DFT results

compound & system & functional & minimum P-Cu distance between adsorbate P and surface Cu [angstrom] \\
\hline
PH3 on the bare copper (100) surface & non-dissociative adsorption, θ = 0.99 nm⁻² & rev-vdW-DF2 & 2.25 \\